Simulation summary

rev-vdW-DF2 predicts that the reaction SiHI* → SiH* + I* on Si-terminated ZrSi2(021) (axes c < a < b) has a Si-I distance in the transition state (breaking bond) of 2.81 Å, a magnitude of the transition state's imaginary frequency (rigid slab) of 38 cm-1, a net Bader charge on the adsorbate in the transition state of -0.42 e and a zero-point correction to the forward barrier of -0.02 eV.
r2SCAN+rVV10//rev-vdW-DF2 gives NO(ads) on Mo(321) (1.11 nm² cell) (remark: at best metastable in rev-vdW-DF2) a mean adsorption energy per adsorbate (negative if bound) (0.9 per nm²) of -3.75 eV and a mean adsorption energy per adsorbate (negative if bound) (3.6 per nm²) of -3.86 eV.
r2SCAN molecular dynamics gives the recoil ejection of O from the surface of bare monoclinic HfO2(-111) (kick along the outward normal to the O atom, which has 2 O-Hf bonds to the surface and is outermost, 1.31 nm² cell at 0 K, one trajectory after a recoil of 10.97 eV) a kinetic energy of the O along the normal (at 56.59 fs) of 1.34 eV and a kinetic energy of the O along the normal (at 69.07 fs) of 1.16 eV.
transition-state theory on rev-vdW-DF2//r2SCAN+rVV10 predicts that the reaction SiH2I2 → SiH2I* + I* on clean TiN(100) surface (1.16 nm² cell, gas at 10 Pa) (remark: this method missed its lab check on sticking probabilities; no saddle was found) has a log10 of the forward rate per site in s⁻¹, ignoring the reverse reaction (250 °C) of 4.1.